Computed values

| Crystal | Space group | System | Functional | Calculated lowest direct band-gap energy E$_{dir}$ [eV] | experiment |
|---|---|---|---|---|---|
| Ag3AsSe3 | R3c | +0.5% biaxial strain in the (0001) plane | GGA-PBEsol | 0.867 | - |
| MgCdS$_{2}$ | R$\bar{3}$m | - | GW (G0W0 from PBE) | 2.606 | - |
| B3 aluminum phosphide | - | under biaxial strain of -0.8% in the (111) plane | GW (G0W0 from PBE) | 4.007 | unstrained AlP (zincblende, F-43m): smallest direct gap = 3.62 eV (298 K) |
| KMgYN2 | P-4m2 | at 4 GPa | DFT-LDA | 1.887 | - |
| cubic double perovskite barium magnesium tungstate | - | under biaxial strain of +0.8% in the (001) plane | HSE06@PBE | 4.731 | - |
| Sn2S3Se | P3m1 | -2% biaxial strain in the (0001) plane | optB88-vdW | 0.722 | - |
| SnGeO$_{4}$ | Cmmm | +1% uniaxial strain parallel to [100] | HSE06@PBE | 2.276 | - |
| Hf2Sn2TeS3Se4 | - | sheet, +1% biaxial strain in its plane | GGA-PBE | 0.261 | - |
| HZO | P$\bar{4}$m2 | under biaxial strain of +0.75% in the (001) plane | HSE06@PBE | 6.282 | - |
| Ga$_{2}$AlPAs$_{2}$ | Imm2 | - | HSE06@PBE | 1.835 | - |
| Hf3Si3N8 | C2 | - | HSE06@PBE | 3.079 | - |
| rock-salt RbCl | Fm-3m | at 1.5 GPa | HSE06@PBE | 6.475 | RbCl (NaCl structure, Fm-3m) at ambient pressure: band gap = 8.5 eV |